First-principles data

- an O vacancy with added H near the interface of Al2O3 on Al0.25Ga0.75N(0001), 0.8 Å into the amorphous Al2O3 from interface 1, the Ga face, (0001), of Al0.25Ga0.75N against Al2O3: DFT (r2SCAN) (remark: one site in one model; not checked against measurements) E_b (>0 bound) vs. interstitial H at 4.8 Å in a-Al2O3, E_F = E_CBM(Al0.25Ga0.75N) 0.40 eV